Simulation summary

Formula	Symmetry	System	expt.	Theory	Remark	Result
Sc2Te	P4/nmm	-	-	HSE03	doubtful: it relaxed to a cell whose proportions differ from the given one's by over 8%	volume 26.6 Å³/atom
AlSBr	Pmn21	-	-	BEEF-vdW	without LO-TO splitting	highest zone-center phonon frequency 465 cm-1
Sn3Se2Te	C2/c	-	-	DFT-PBEsol	-	formation energy -0.38 eV/atom
HfTeH2	R3m	-	-	PET-OMAD-S (machine-learned potential)	-	elastic constant C44 61.58 GPa; Poisson's ratio (Hill average) 0.170; longitudinal speed of sound in a polycrystal 4.522 km/s; transverse speed of sound in a polycrystal 2.852 km/s; elastic Debye temperature 394.9 K
CsTlCu2Br3Cl	P1	-2.4% biaxial strain in the (001) plane	-	DFT-r2SCAN	-	calculated smallest direct gap 2.992 eV
Na3AuO	Pm-3m	+3% (001) biaxial strain	-	DFT-r2SCAN	-	energy relative to the unstrained cell 7.975 meV/atom; mean in-plane stress, positive in tension 2.158 GPa
Cs2InGaH4	Amm2	-	-	PET-OMAD-S+D3(BJ) (machine-learned potential)	without LO-TO splitting	highest zone-center phonon frequency 1588 cm-1
ScCo2Sn	Fm-3m	-1.5% biaxial strain in the (001) plane	unstrained ScCo2Sn (Fm-3m): saturation moment per atom = 0.255 μB (at 4.2 or 5 K)	r2SCAN+rVV10	-	net magnetic moment 0.28 μB/atom
SmNi2P2	Fmmm	-	-	PBEsol+SOC	-	net magnetic moment 0.00 μB/atom
Pd4S3O	I-42m	-	-	DFT-r2SCAN	-	density 6.561 g/cm³; mean distance to the nearest neighbour 2.212 Å; lattice constant a 4.761 Å; lattice constant c 12.01 Å; mean distance from O to its 4 nearest neighbours 2.168 Å; mean distance from S to its 4 nearest neighbours 2.287 Å
BeTe	P-3m1	-	-	rev-vdW-DF2	-	volume 23.4 Å³/atom
Hf2TiC3	I4/mmm	-	-	r2SCAN+SOC	-	density of states within about 0.2 eV of the Fermi level 0.121 states/eV per atom
W2IrRu	I4/mmm	-	-	DFT-PBEsol	-	elastic Debye temperature 409.4 K
SrLa2SnO6	R-3	-4.5% uniaxial deformation along [11-20]	-	DFT-PBEsol	-	calculated smallest direct gap 4.316 eV
MnNiCu	I4mm	-	-	DFT-r2SCAN	-	density 8.167 g/cm³; mean distance to the nearest neighbour 2.484 Å; lattice constant a 2.950 Å; lattice constant c 8.279 Å; mean distance from the Mn site to its 10 nearest neighbours 2.556 Å
ScAgSSe	Cm	-	-	MACE-MPA-0 (machine-learned potential)	-	volume 21.1 Å³/atom